First-principles data

monoclinic hafnium oxide, (Nb(Hf) + C(O)) complex, charge -2, spin 1/2, on the O site with 4 Hf at a mean 2.20 Å, about C1 symmetry, nucleus: O with 3 Hf at 2.12 to 2.14 Å and 1 Nb at 2.36 Å, 2.36 Å from the atom with the most spin
functional: PBEsol on HSE06 geometries
¹⁷O Fermi contact term: -4.71 MHz
axial component of the ¹⁷O hyperfine tensor, (A∥ − A_iso)/2: -1.76 MHz
quadrupolar coupling constant χ of oxygen-17: -0.63 MHz
net unpaired spin inside the atomic Voronoi polyhedron: 0.017 electrons